DFT results

La9Sb5O5 in P4/n
functional: r2SCAN+rVV10
resistivity times mean free path along worst axis: 101 ×10⁻¹⁶ Ω m²